Compound; Symmetry; Case; Method; Result
monoclinic LaY₃Bi₂AsTe; C2/m, no. 12; -; HSE06; formation energy per atom -1.4 eV per atom
tetragonal W₂B; I4/mcm, no. 140; aluminum on the tungsten site (Al_W), 1 in 16; r2SCAN+SOC; density of states within about 0.4 eV of the Fermi energy 0.429 states/eV per atom